DFT results

Ti10O19 [C2/m] was studied in PBEsol, where its bulk modulus B_0 equals 182 GPa.

Within r²SCAN, Ir5Be3Si2 [P2_12_12_1] is found to have a bulk modulus B_0 of 250 GPa.

MnP-type WP [Pnma] was studied in r²SCAN, where its bulk modulus B_0 equals 230 GPa.

U4V2O13(SeO4)4 [P-1] was studied in r²SCAN+D4, where its bulk modulus B_0 equals 25 GPa.

Within r²SCAN+rVV10, KHf4Si6Te2 [Cmmm] is found to have a bulk modulus B_0 of 85 GPa.

LuCoO3 perovskite [Pnma] was studied in r²SCAN, where its bulk modulus B_0 equals 231 GPa.

Within r²SCAN+rVV10, ReBr3 [R-3m] is found to have a bulk modulus B_0 of 15 GPa.

Within r²SCAN, ErAgSe2 [P2_12_12_1] is found to have a bulk modulus B_0 of 59 GPa.

Within r²SCAN, palmierite-type Ba3(PO4)2 is found to have a bulk modulus B_0 of 80 GPa.

WMoGaB2 [Pmmn] was studied in r²SCAN, where its bulk modulus B_0 equals 266 GPa.

Ni5Cu7 [Cmmm] was studied in r²SCAN, where its bulk modulus B_0 equals 187 GPa.

Na2ZnNiO4 [P2/c] was studied in r²SCAN, where its bulk modulus B_0 equals 130 GPa.

Within r²SCAN+rVV10, ordered Mg0.25Zn0.75Te0.25S0.75 [Cm] is found to have a bulk modulus B_0 of 66 GPa.

Within r²SCAN, Ta48AuGe15 [P1] is found to have a bulk modulus B_0 of 212 GPa.

ZrMo2O8 [P4/nnc] was studied in r²SCAN, where its bulk modulus B_0 equals 51 GPa. As measured, ZrMo2O8 (ε) has a bulk modulus of 74 GPa.

Within r²SCAN+rVV10, SnNbS2 [R-3m] is found to have a bulk modulus B_0 of 73 GPa.